Task: estimate the HSE06 (VASP, on a learned potential's structure, mesh: 2) result for Si migration along the Si⁰-Si²⁺-O path at the Si(110)/SiO₂ interface (model H, entry 9, Si-Si bond length 2.36 Å, Si-O-Si bond angle 122°).
Answer: formation energy relative to the atom in crystalline Si 2.78 eV